Calculated properties

At the DFT (r2SCAN) level, AsBSi (space group Imm2, No. 44) shows a ΔHf of 0.0 eV per atom.
According to r2SCAN+rVV10, ClO4ThV (space group C2/m, No. 12) has a ΔHf of -3.2 eV per atom.
According to hybrid DFT (HSE06), Y2GeO5 (space group C2/c) has a ΔHf of -3.0 eV per atom.
According to DFT (r2SCAN), Mo3N4Ta3 (space group Cm, No. 8) has a ΔHf of -0.9 eV per atom.
According to DFT (r2SCAN), LiBe2AlGe4S8Cl8 (space group Cc) has a ΔHf of -1.1 eV per atom.
At the r2SCAN+U level, INaNiO6 (space group P312, No. 149) shows a ΔHf of -0.8 eV per atom.
According to DFT (r2SCAN), B8Cr3Mn (space group Pm, No. 6) has a ΔHf of -0.3 eV per atom.
According to DFT (r2SCAN), Ba2CuTe4 (space group P-4m2, No. 115) has a ΔHf of -1.2 eV per atom.